With DFT (r2SCAN), we obtain for rhombohedral Ir2CoAl4 (No. 166) a formation enthalpy of -0.79 eV atom⁻¹.